DFT results

a ferroelectric o-phase (Pca21) Hf0.5Zr0.5O2 (001) layer between two grounded Mo (110) contacts (8 cation planes thick, ordered alloy, bcc Mo strained to fit the film, abrupt single-domain model, polarization counted from cubic fluorite, with Pt in place of the metal of the electrode's first plane at its top interface, polarized toward the top interface, at the interface that the polarization points away from) was studied in r2SCAN+rVV10 (remark: not checked against measurements; an electrode reconstructed), where its Zr(film)–Mo(electrode) contacts per unit interface area equals 12.6 per nm², its closest Zr(film)···Mo(electrode) contact equals 2.98 Å and its mean contact distance between the film's zirconium and the electrode's molybdenum atoms equals 3.40 Å.